Computed values

K2HfF4BrCl (Cm)
functional: HSE06 hybrid DFT
remark: doubtful: it includes the strain energy of another functional's geometry
energy of mixing from K2HfF4Cl2 and K2HfF4Br2 in the C2/m structure: 7.392 meV/atom